Simulation summary

PBE run on BiInO2S (I4mm) finished: E_f = -0.92 eV atom⁻¹
PBE run on FePtPdNi (Pmmm), +2.4% biaxial strain in the (010) plane finished: electronic DOS in a window of about ±0.2 eV centered on the Fermi energy = 0.887 states/eV per atom, spin polarization around the Fermi energy = -55.32 %, maximum local spin moment = 3.199 Bohr magnetons, strain energy Es = 10.54 meV atom⁻¹, direction-averaged in-plane stress σip (positive for tension) = 4.942 GPa